Computed values

1. low-density non-crystalline InGaZnO<sub>4</sub> (mass density 5.53 g/cm³), Zn atom (bonded to 4 O; 3.32 Å from the defect) at an O vacancy (charge 0; the missing O was bonded to 1 In and 2 Ga; nearest metals Ga at 1.5 Å, In at 1.7 Å, Ga at 2.5 Å, Zn at 3.3 Å and In at 3.4 Å): r²SCAN (remark: not checked against measurements; a learned potential made the glass; with the core hole its sign may differ) initial-state Zn 1s binding-energy shift (relative to its element's mean in the defect-free film) -0.19 eV, initial-state Zn 1s binding-energy shift (relative to the same atom without the defect) -0.15 eV